DFT results

4H-carborundum, pair made of a vacant silicon site and oxygen in an interstitial position, 4H polytype, charge -1, spin 1/2, on the hexagonal site of Si, about Cs symmetry, nucleus: C with 3 Si at 1.82 to 1.84 Å, with the most spin
functional: r2SCAN on HSE06 geometries
spin-up minus spin-down electron count in the atom's Voronoi cell: 0.658 electrons